MS2 gives Mo3IrO8 (P2/m) (remark: doubtful: it includes the strain energy of another functional's geometry) a formation energy per atom of -1.68 eV atom⁻¹.